Simulation summary

gaseous IrH(chd), name: (1,3-cyclohexadiene)hydridoiridium | r²SCAN-D4//ωB97X-D3(BJ) (remark: not checked against measurements) | vertical ionization energy 7.58 eV | adiabatic ionisation energy 7.48 eV | vertical EA 0.36 eV | adiabatic electron affinity (AEA) 0.60 eV | anion VDE 0.68 eV
gaseous MoMeCl4, name: tetrachloro(methyl)molybdenum | CCSD(T)//ωB97X-D3(BJ) (remark: not checked against measurements) | vertical ionization energy 8.78 eV | IP_ad (cation rearranges during geometry optimization) 8.19 eV | vertical EA 3.24 eV | adiabatic electron affinity (AEA) 3.72 eV | anion VDE 3.88 eV
gaseous Te(SiMe3)F, name: fluoro(trimethylsilyl)tellurium | PBE0-D3(BJ)//ωB97X-D3(BJ) (remark: not checked against measurements) | vertical ionization energy 8.15 eV | adiabatic ionisation energy 7.90 eV | vertical EA 0.58 eV | adiabatic electron affinity (AEA) for forming the rearranged anion 1.88 eV | vertical photodetachment energy of the anion in its rearranged form 3.27 eV
gaseous WO2(OH)(OtBu), name: (tert-butoxo)(hydroxo)dioxotungsten | r²SCAN-D4//ωB97X-D3(BJ) (remark: not checked against measurements) | vertical ionization energy 10.09 eV | adiabatic ionisation energy 9.61 eV | adiabatic electron affinity (AEA) 0.82 eV | anion VDE 2.16 eV
gaseous MoSF3, name: trifluorosulfidomolybdenum | PBE0-D3(BJ)//ωB97X-D3(BJ) (remark: not checked against measurements) | vertical ionization energy 8.99 eV | adiabatic ionisation energy 8.59 eV | vertical EA 2.04 eV | adiabatic electron affinity (AEA) 2.57 eV | anion VDE 3.08 eV
gaseous ZnEt(OEt), name: ethoxo(ethyl)zinc | PBE0-D3(BJ)//ωB97X-D3(BJ) (remark: not checked against measurements) | vertical ionization energy 9.01 eV | adiabatic ionisation energy 8.63 eV
gaseous SnF2I, name: difluoroiodotin | r²SCAN-D4//ωB97X-D3(BJ) (remark: not checked against measurements) | vertical ionization energy 9.68 eV | adiabatic ionisation energy 9.03 eV | adiabatic electron affinity (AEA) 3.88 eV
gaseous MgEt2, name: diethylmagnesium | PBE0-D3(BJ)//ωB97X-D3(BJ) (remark: not checked against measurements) | vertical ionization energy 7.71 eV | adiabatic ionisation energy 7.27 eV | adiabatic electron affinity (AEA) 0.23 eV | anion VDE 0.64 eV
gaseous WOBr3, name: tribromooxotungsten | r²SCAN-D4//ωB97X-D3(BJ) (remark: not checked against measurements) | vertical ionization energy 7.87 eV | adiabatic ionisation energy 7.56 eV | vertical EA 2.00 eV | adiabatic electron affinity (AEA) 2.31 eV | anion VDE 2.53 eV
gaseous RhMeCl2, name: dichloro(methyl)rhodium | B2GP-PLYP-D3(BJ)//ωB97X-D3(BJ) (remark: not checked against measurements; a ground state's spin is unsure) | vertical ionization energy 9.47 eV | adiabatic ionisation energy 9.24 eV | vertical EA 3.24 eV | adiabatic electron affinity (AEA) 3.38 eV
gaseous TaOF, name: fluorooxotantalum | B2GP-PLYP-D3(BJ)//ωB97X-D3(BJ) (remark: not checked against measurements) | vertical ionization energy 8.13 eV | adiabatic ionisation energy 8.04 eV | vertical EA 1.39 eV | adiabatic electron affinity (AEA) 1.65 eV
gaseous BiI2, name: bismuth diiodide | B2GP-PLYP-D3(BJ)//ωB97X-D3(BJ) (remark: not checked against measurements) | vertical ionization energy 7.57 eV | adiabatic ionisation energy 7.65 eV | adiabatic electron affinity (AEA) 2.51 eV
gaseous Al(SH), name: (sulfanyl)aluminium | PBE0-D3(BJ)//ωB97X-D3(BJ) (remark: not checked against measurements) | vertical ionization energy 8.47 eV | adiabatic ionisation energy 8.44 eV | vertical EA 0.35 eV
gaseous Ti(NMe2), name: (dimethylamido)titanium | ωB97M-V//ωB97X-D3(BJ) (remark: not checked against measurements; a ground state's spin is unsure) | vertical ionization energy 5.96 eV | adiabatic ionisation energy 5.81 eV | vertical EA 0.70 eV | adiabatic electron affinity (AEA) 0.77 eV
gaseous Ta(OEt)4, name: tetraethoxotantalum | r²SCAN-D4//ωB97X-D3(BJ) (remark: not checked against measurements) | vertical ionization energy 6.08 eV | adiabatic ionisation energy 4.28 eV | vertical EA 0.09 eV | adiabatic electron affinity (AEA) 0.58 eV | anion VDE 0.96 eV
gaseous SiFCl2, name: dichlorofluorosilyl radical | ωB97M-V//ωB97X-D3(BJ) (remark: not checked against measurements) | vertical ionization energy 9.39 eV | vertical EA 1.88 eV | anion VDE 3.72 eV
gaseous AlH2(NiPr2), name: (diisopropylamido)dihydridoaluminium | r²SCAN-D4//ωB97X-D3(BJ) (remark: this method's mean absolute error is over its lab check's limit) | vertical ionization energy 7.91 eV
gaseous Ti(NHMe)4, name: tetrakis(methylamido)titanium | PBE0-D3(BJ)//ωB97X-D3(BJ) (remark: not checked against measurements) | vertical ionization energy 7.64 eV | adiabatic ionisation energy 7.02 eV | adiabatic electron affinity (AEA) 0.16 eV | anion VDE 0.67 eV
gaseous Ca(OH)2, name: dihydroxocalcium | CCSD(T)//ωB97X-D3(BJ) (remark: not checked against measurements) | vertical ionization energy 9.99 eV | adiabatic ionisation energy 9.13 eV | adiabatic electron affinity (AEA) 0.32 eV | anion VDE 0.51 eV
gaseous CoCl2(OMe2), name: dichloro(dimethyl ether)cobalt | ωB97M-V//ωB97X-D3(BJ) (remark: not checked against measurements) | vertical ionization energy 9.72 eV | adiabatic ionisation energy 9.23 eV | vertical EA 1.38 eV | EA (adiabatic, anion made up of loosely associated fragments) 1.88 eV | VDE (anion optimizes to a loose complex of fragments) 2.91 eV
gaseous IrOI2, name: diiodooxoiridium | B2GP-PLYP-D3(BJ)//ωB97X-D3(BJ) (remark: not checked against measurements) | vertical ionization energy 8.66 eV | adiabatic electron affinity (AEA) 2.70 eV
gaseous B(NMe2)2, name: bis(dimethylamido)boron | r²SCAN-D4//ωB97X-D3(BJ) (remark: not checked against measurements) | vertical ionization energy 6.60 eV | adiabatic ionisation energy 5.10 eV
gaseous Ru(allyl)Cl(CO)3, name: (allyl)tricarbonylchlororuthenium | r²SCAN-D4//ωB97X-D3(BJ) (remark: not checked against measurements) | vertical ionization energy 9.07 eV | adiabatic ionisation energy 8.52 eV | adiabatic electron affinity (AEA) for forming the rearranged anion 1.40 eV | vertical photodetachment energy of the anion in its rearranged form 2.72 eV
gaseous CF3OO, name: trifluoromethylperoxyl radical | PBE0-D3(BJ)//ωB97X-D3(BJ) (remark: not checked against measurements) | vertical ionization energy 12.03 eV | adiabatic IP (cation fragments into a weakly bound complex) 10.37 eV | vertical EA 1.45 eV | anion VDE 2.95 eV